DFT results

WMoSeTe₃ (space group No. 31), freestanding sheet, 1 ML
functional: MVS
remark: doubtful
electron affinity (EA): 4.13 eV